Calculated properties

compound  space group  system  functional  remark  surface energy σ [J/m^2]
MgTlO6I  P312  (11-20) surface, 10.4 Å film  optPBE-vdW  doubtful: it includes the strain energy of another functional's geometry  1.2
Ni2AgAl3  P4/mmm, No. 123  (110) face, film 4.1 angstroms in thickness  DFT-HSE06  doubtful: it includes the strain energy of another functional's geometry  1.4
Sr2ScBiO6  R-3, No. 148  (11-20) face, film 5.8 angstroms in thickness  DFT-HSE06  -  1.0
Hf2S (dihafnium sulfide)  P-3m1, No. 164  (11-20) face, film 10.3 angstroms in thickness  DFT-r2SCAN  -  1.9
Fe5Ir  Cmmm, No. 65  (010) face, film 17.3 angstroms in thickness  SevenNet-l3i5 (machine-learned potential)  -  3.6
Pd3Se2  R32, No. 155  (0001) face, film 10.4 angstroms in thickness  optB88-vdW  doubtful: it includes the strain energy of another functional's geometry  1.1
Ta6CrRu  I4/mmm, No. 139  (100) face, film 6.7 angstroms in thickness  MACE-MPA-0 (machine-learned potential)  -  2.4
LaNi4Si2  I4/mcm, No. 140  (101) face, film 5.1 angstroms in thickness  DFT-PBEsol  -  1.6
Y4ZnAl  P4/mmm, No. 123  (110) face, film 9.9 angstroms in thickness  DFT-PBEsol  -  1.1
ScPt2Zn  I-4m2, No. 119  (100) face, film 3.8 angstroms in thickness  DFT (LDA)  doubtful: it includes the strain energy of another functional's geometry  1.7
BaCaGe  Pnma, No. 62  (100) face, film 8.5 angstroms in thickness  DFT-PBEsol  -  0.9
Ca6O5F  C2/m, No. 12  (010) face, film 10.1 angstroms in thickness  HISS  doubtful: it includes the strain energy of another functional's geometry  1.0
PdAuSb2  P-3m1, No. 164  (10-10) face, film 11.1 angstroms in thickness  LDA+SOC  -  0.8
Ga2SnTe  I-42d, No. 122  (110) face, film 6.5 angstroms in thickness  HISS+SOC  doubtful: it includes the strain energy of another functional's geometry  0.6
Pd4NiIn5  P4/mmm, No. 123  (110) face, film 6.8 angstroms in thickness  DFT (LDA)  doubtful: it includes the strain energy of another functional's geometry  1.2
Cs2AgCl7  I4/mmm, No. 139  (010) face, film 7.6 angstroms in thickness  PBEsol+D3(BJ)  doubtful: it includes the strain energy of another functional's geometry  0.2